| Formula | Symmetry | Case | Method | Remark | Result |
|---|---|---|---|---|---|
| a-InGaO (In:Ga = 1:5) | - | O atom (bonded to 1 In and 2 Ga at 1.81 to 2.14 Å), pristine, quenched model 3 | LAK on r2SCAN geometries | such values missed their lab check; a learned potential made the glass | ¹⁷O NMR quadrupolar coupling parameter C_Q 4.52 MHz |
| the reaction Ru(EtCp)2* → Ru(cyclo[C(CHCH3)CHCHCHCH])(EtCp)* + H* on Al-terminated RuAl(100) precovered with 2.5 CH3 per nm² | - | 1.61 nm² cell | r2SCAN+rVV10//rev-vdW-DF2 | the same calculation in rev-vdW-DF2 missed its lab check on clean surfaces' barriers; any barrier to entering the layer is left out | apparent activation barrier, referenced to the gas-phase reactant 0.22 eV |
| reaction Ir(EtCp)(CO)2* → Ir(CO)2* + (EtCp)* on Ir(111) precovered with 7.4 O per nm² | - | 1.61 nm² of surface per periodic cell | harmonic transition-state theory on optB88-vdW//rev-vdW-DF2 | the same calculation in rev-vdW-DF2 missed its lab check on clean surfaces' barriers; may be too fast, as any rise to the separated fragments isn't counted | log10 of the forward rate constant in s⁻¹ at 200 °C 9.7; log10 of the forward rate constant in s⁻¹ at 300 °C 10.4; log10 of the forward rate constant in s⁻¹ at 400 °C 10.9; log10 of the reactive uptake coefficient at 300 °C, excluding site blocking by the layer 0.0 |
| 1.5×10²¹ cm⁻³ Tl-doped Si3Ge (P-4m2 host, Ge-site dopant fraction 12.5%) | - | atomically ordered alloy, neutral dopants on a regular lattice, r2SCAN cell of the dopant-free crystal, SOC off | DFT (r2SCAN) | not checked against measurements; the mass is rough, as the band is strongly mixed | relative band velocity at EF (doped/undoped, with the dopant-array band-folding correction) 0.99 |
| gaseous NiCl(OH) | - | name: chloro(hydroxo)nickel | binary-encounter-Bethe (BEB) theory on G0W0 levels//ωB97X-D3(BJ) | not checked against measurements | electron collisional ionisation rate coefficient in a Maxwellian plasma with kT_e = 2 eV 1.3e-16 m³/s; electron collisional ionisation rate coefficient in a Maxwellian plasma with kT_e = 3 eV 1.3e-15 m³/s; electron collisional ionisation rate coefficient in a Maxwellian plasma with kT_e = 5 eV 9.2e-15 m³/s; electron collisional ionisation rate coefficient in a Maxwellian plasma with kT_e = 10 eV 5.1e-14 m³/s |
| elementary step SiH3CH3* → SiH2CH3* + H* on the Si termination of tetragonal WSi2(112) at 6.4 nm⁻² Br precoverage | - | 1.24 nm² of surface per periodic cell | RPBE//rev-vdW-DF2 | the layer has a lower arrangement that the search missed; the surface itself rearranges; it binds differently on the clean surface | TS energy shift, covered minus clean surface, gas-referenced 1.17 eV |
| Si3Ge (P-4m2) with C on 1.56% of the Ge sites (1.9×10²⁰ cm⁻³) | - | ordered alloy, periodic array of neutral dopants, at the undoped r2SCAN lattice, no spin-orbit coupling | DFT (r2SCAN) | the same calculation in HSE06 missed its lab check | calculated Δ(EC − EV) on doping for the host-like band edges 0.005 eV |
| Zr | P63/mmc | Ge dissolved | optB86b-vdW on r2SCAN geometries | the same calculation in r2SCAN missed its lab check on differences between solutes | Q_vac (equilibrium, from the most stable site) 3.04 eV |
| amorphous In-Ga-Zn oxide (In:Ga:Zn = 1:4:1) | - | In atom (neighbours O at 2.09, 2.10, 2.16, 2.17, 2.27 and 2.60 Å; nearest metal Zn at 3.08 Å), defect-free, quenched sample 4 | DFT (r2SCAN) | not checked against measurements; a learned potential made the glass | initial-state ΔBE(In 1s) vs. the In mean in the defect-free film -0.11 eV |
| the gas-phase abstraction Rh(C2H4)2(acac) + NH2 → Rh(CH3C(O)CHC(CH2)O)(C2H4)2 + NH3 | - | acac: acetylacetonate | ωB97M-V//ωB97X-D3(BJ) | this method missed its lab check on transition metals' reaction enthalpies | ΔH_rxn at 298 K -51.3 kJ mol⁻¹; Gibbs free energy change for the reaction at 100 °C and 1 bar -51.6 kJ mol⁻¹; Gibbs free energy change for the reaction at 200 °C and 1 bar -52.0 kJ mol⁻¹; Gibbs free energy change for the reaction at 300 °C and 1 bar -52.5 kJ mol⁻¹; Gibbs free energy change for the reaction at 400 °C and 1 bar -53.0 kJ mol⁻¹ |
| orthorhombic (Pca2_1) Hf0.5Zr0.5O2(001) ferroelectric capacitor with Zr-terminated ZrB2(0001) electrodes at zero bias | - | 8 cation planes thick, ordered alloy, AlB2-type ZrB2 strained to fit the film, abrupt single-domain model, polarization counted from cubic fluorite, polarized from bottom to top, with one O moved from the film's outermost layer into the electrode at the top interface, one per 79 Å², neutral cell | RPBE on r2SCAN+rVV10 geometries | the same calculation in r2SCAN+rVV10 missed its lab check; the moved atom left the layer that it was put in; the film became distorted at an interface | reaction energy for oxygen transfer from the film into the electrode 0.11 eV |
| Si2Ti | Fddd | freestanding 1.24 nm thick membrane with (111) surface orientation, made, shortest axis a, longest axis c, slab of 20 atomic planes terminated by Si on both sides, cut 0.28 Å above the next Si plane, top face carrying an ordered N layer at 4.4 atoms nm⁻², at 300 K with current in the [10-1] direction | PBEsol on rescaled r2SCAN geometries | not checked against measurements; for the clean film: partly reconstructed from the ideal cut | ballistic conductance relative to the clean film along the same crystal direction 0.894 |